interstitial H near the Si(111)/SiO<sub>2</sub> interface, 0.1 Å from interface 1 in a-SiO<sub>2</sub>, bonded to 2 Si for q = +1 and to 1 Si for q = -1 by HSE06 (remark: one site in one model; a metastable level; this method missed its lab check) → E(+1/0) − E<sub>V</sub>, with E<sub>V</sub> of Si 0.71 eV, (+1/0) charge transition level below the CBM of Si 0.42 eV, defect level (+1/0) above E<sub>V</sub> of a-SiO<sub>2</sub> 4.21 eV, E<sub>C</sub> − E<sub>t</sub> (+1/0, a-SiO<sub>2</sub>) 3.26 eV, E(0/-1) − E<sub>V</sub>, with E<sub>V</sub> of Si 0.71 eV, (0/-1) charge transition level below the CBM of Si 0.42 eV
Si2N2O on Si(001), Si dangling bond (backed by three Si, a centre of the Pb family) with N in place of the Si near the interface, 0.9 Å into the Si from interface 1 by HSE06 (remark: one site in one model; this method missed its lab check) → E(0/-1) − E<sub>V</sub>, with E<sub>V</sub> of Si 0.76 eV
V_N–O complex near the Si(001)/Si<sub>3</sub>N<sub>4</sub> interface, distance from interface 1 into the amorphous Si<sub>3</sub>N<sub>4</sub>: 2.1 Å by HSE06 (remark: one site in one model; one charge is only metastable; this method missed its lab check) → E(+1/0) − E<sub>V</sub>, with E<sub>V</sub> of Si 1.54 eV
interstitial Cl near the Si(001)/Si<sub>4</sub>O<sub>5</sub>N<sub>2</sub> interface, 0.1 Å deep in the Si from interface 2, bonds to 1 Si at charge +1 vs. 1 Si at charge -1 by HSE06 (remark: one site in one model; includes a wider rearrangement of the stack; the defect moves or rebonds away from this site; not converged with the cell's size; this method missed its lab check) → E(+1/-1) − E<sub>V</sub>, with E<sub>V</sub> of Si 0.77 eV, (+1/-1) charge transition level below the CBM of Si 0.36 eV, defect level (+1/-1) above E<sub>V</sub> of a-Si<sub>4</sub>O<sub>5</sub>N<sub>2</sub> 2.98 eV, E<sub>C</sub> − E<sub>t</sub> (+1/-1, a-Si<sub>4</sub>O<sub>5</sub>N<sub>2</sub>) 3.02 eV
H_i near the interfaces of the HfO<sub>2</sub>/SiO<sub>2</sub>/Si(001) stack, 2.8 Å into amorphous SiO<sub>2</sub> from interface 3 (second SiO<sub>2</sub>/HfO<sub>2</sub> interface), bonded to 1 O at charge +1 and to 1 Si at charge -1 by r2SCAN (remark: one site in one model; its depth differs with its charge; the same calculation in HSE06 missed its lab check) → E(+1/-1) − E<sub>V</sub>, with E<sub>V</sub> of Si 0.49 eV
interstitial H near the interface of HfO2 on Si(001), 0.1 Å into the amorphous HfO2 from interface 2, the lower (001) face of Si against HfO2, bonded to 2 Si at charge +1, bonded to 1 Si at charge -1 by TASK (remark: one site in one model; a metastable level in HSE06; its rebonding leaves an atom further out short of a bond; the same calculation in HSE06 missed its lab check) → E(+1/0) − E<sub>V</sub>, with E<sub>V</sub> of Si 0.21 eV, E(0/-1) − E<sub>V</sub>, with E<sub>V</sub> of Si 0.04 eV
O_i near the interfaces of the ZrO<sub>2</sub>/SiO<sub>2</sub>/Si(001) stack, 2.4 Å into the amorphous SiO2 from interface 3, the second interface of SiO2 with ZrO2, bonded to 2 Si at charge 0, bonded to 2 Si at charge -2 by HSE06 (remark: one site in one model; one charge is only metastable; the defect moves or rebonds away from this site; not converged with the cell's size; this method missed its lab check) → E(-1/-2) − E<sub>V</sub>, with E<sub>V</sub> of Si -1.29 eV, (-1/-2) charge transition level below the CBM of Si 2.41 eV, defect level (-1/-2) above E<sub>V</sub> of a-ZrO<sub>2</sub> 2.01 eV, E<sub>C</sub> − E<sub>t</sub> (-1/-2, a-ZrO<sub>2</sub>) 3.05 eV, defect level (-1/-2) above E<sub>V</sub> of a-SiO<sub>2</sub> 2.53 eV, E<sub>C</sub> − E<sub>t</sub> (-1/-2, a-SiO<sub>2</sub>) 4.95 eV
Si vacancy defect near the (001) Si/Al<sub>2</sub>O<sub>3</sub> interface, 1.8 Å into the Si from interface 2, the lower (001) face of Si against Al2O3, at a site bonded to 4 Si by TASK (remark: one site in one model; a metastable level in HSE06; includes a wider rearrangement of the stack; not converged with the cell's size; the same calculation in HSE06 missed its lab check) → E(+2/+1) − E<sub>V</sub>, with E<sub>V</sub> of Si 0.27 eV